DFT results

[B2GP-PLYP-D3(BJ)//ωB97X-D3(BJ)] gaseous AlHI2, name: hydridodiiodoaluminium: vertical ionisation energy (VIE) = 9.57 eV, IP_ad = 9.29 eV
[PBE0-D3(BJ)//ωB97X-D3(BJ)] gaseous AlMe2(hfac), name: (hexafluoroacetylacetonato)dimethylaluminium (remark: not checked against measurements): vertical ionisation energy (VIE) = 9.22 eV, IP_ad = 8.64 eV, EA_v = 1.79 eV, adiabatic electron affinity Eea = 2.35 eV, first VDE of the corresponding monoanion = 2.83 eV
[r2SCAN-D4//ωB97X-D3(BJ)] gaseous WCl5(NCMe), name: (acetonitrile)pentachlorotungsten (remark: not checked against measurements): vertical ionisation energy (VIE) = 7.63 eV, IP_ad = 7.53 eV, EA_v = 2.50 eV, adiabatic electron affinity Eea = 2.87 eV, first VDE of the corresponding monoanion = 2.99 eV
[ωB97M-V//ωB97X-D3(BJ)] gaseous [TaCl5]2, name: tantalum pentachloride dimer (remark: not checked against measurements): vertical ionisation energy (VIE) = 11.07 eV, IP_ad = 9.85 eV, EA_v = 2.94 eV, adiabatic electron affinity Eea = 3.29 eV, first VDE of the corresponding monoanion = 3.65 eV
[PBE0-D3(BJ)//ωB97X-D3(BJ)] gaseous Nb(NtBu), name: (tert-butylimido)niobium (remark: not checked against measurements): vertical ionisation energy (VIE) = 6.48 eV, IP_ad = 6.48 eV, EA_v = 0.66 eV, adiabatic electron affinity Eea = 0.71 eV, first VDE of the corresponding monoanion = 0.71 eV
[PBE0-D3(BJ)//ωB97X-D3(BJ)] gaseous SiMeBr, name: bromo(methyl)silicon (remark: not checked against measurements): vertical ionisation energy (VIE) = 8.72 eV, IP_ad = 8.30 eV, EA_v = 0.90 eV, adiabatic electron affinity Eea = 1.09 eV, first VDE of the corresponding monoanion = 1.24 eV
[ωB97M-V//ωB97X-D3(BJ)] gaseous HfCl2Br, name: bromodichlorohafnium (remark: not checked against measurements): vertical ionisation energy (VIE) = 7.97 eV, IP_ad = 7.72 eV, EA_v = 1.32 eV, adiabatic electron affinity Eea = 1.35 eV, first VDE of the corresponding monoanion = 1.46 eV
[PBE0-D3(BJ)//ωB97X-D3(BJ)] gaseous Si(SH)4, name: tetrakis(sulfanyl)silane (remark: not checked against measurements): vertical ionisation energy (VIE) = 9.34 eV, IP_ad = 8.86 eV, adiabatic electron affinity Eea = 0.40 eV, first VDE of the corresponding monoanion = 2.03 eV
[CCSD(T)//ωB97X-D3(BJ)] gaseous AlH3(thf), name: trihydrido(tetrahydrofuran)aluminium (remark: not checked against measurements): vertical ionisation energy (VIE) = 9.86 eV, IP_ad = 8.50 eV
[PBE0-D3(BJ)//ωB97X-D3(BJ)] gaseous InBr3(C2H4), name: tribromo(ethylene)indium (remark: not checked against measurements): vertical ionisation energy (VIE) = 9.90 eV, IP_ad = 9.39 eV, EA_v = 0.76 eV, adiabatic electron affinity Eea = 2.12 eV, first VDE of the corresponding monoanion = 3.28 eV
[B2GP-PLYP-D3(BJ)//ωB97X-D3(BJ)] gaseous HfCl(NMe2)2, name: chlorobis(dimethylamido)hafnium (remark: not checked against measurements): vertical ionisation energy (VIE) = 6.08 eV, IP_ad = 5.91 eV, EA_v = 0.42 eV, adiabatic electron affinity Eea = 0.48 eV, first VDE of the corresponding monoanion = 0.63 eV
[r2SCAN-D4//ωB97X-D3(BJ)] gaseous ZrCl4(SMe2), name: tetrachloro(dimethyl sulfide)zirconium (remark: not checked against measurements): vertical ionisation energy (VIE) = 9.48 eV, adiabatic ionization potential (cation consists of loosely bound fragments) = 8.71 eV, EA_v = 0.80 eV, adiabatic electron affinity Eea = 1.23 eV, first VDE of the corresponding monoanion = 1.53 eV